Simulation summary

Compound  Symmetry  System  Functional  Bader charge of Mg [e]  Magnetic moment of Mg [μB]  Relaxation volume [Å³]  Shortest Mg-Mo distance [Å]
cubic Mo₃Al  Pm-3n  Mg replacing Al (Mg_Al)  r2SCAN meta-GGA  1.54  0  2.1  2.79